crystal  system  functional  remark  gallium-69 contact hyperfine constant [MHz]  ⁶⁹Ga anisotropic hyperfine parameter b (A∥ = a + 2b) [MHz]
GaN  P_N–Be_Ga center, charge 0, spin 1/2, about Cs symmetry, nucleus: Ga with 4 N at 1.97 to 1.98 Å, 3.14 Å from the atom with the most spin  DFT-HSE06  the isotropic part lacks core polarization  -15.6  1.02